compound & symmetry & observed & theory & E_form [eV per atom] \\
\hline
rock-salt LiBr & Fm-3m & formation enthalpy = -350.52 kJ/mol (298 K) & PET-OMATPES (a learned potential that was trained on r2SCAN), at its own relaxed structure and not DFT's & -1.8 \\
tetragonal iron telluride & P4/nmm & - & RPBE & -0.1 \\
FeB-type lanthanum monosilicide & Pnma & formation enthalpy = -130 kJ/mol (298 K) & r2SCAN0 & -0.9 \\
zircon erbium orthovanadate & - & - & rev-vdW-DF2 & -3.2 \\
Os2Si3 (osmium sesquisilicide) & Pbcn & formation enthalpy = -49.5 kcal/mol (298 K) & LDA & -0.5 \\
CeMoO4Cl & Pc & - & r2SCAN+rVV10 & -2.8 \\
tetragonal scheelite bismuth vanadate & I4_1/a & - & PBE+U & -2.1 \\
hexagonal cerium(III) oxide & - & formation enthalpy = -1820 kJ/mol (A-type (hexagonal), 298.15 K) & vdW-DF3-opt2 & -3.5 \\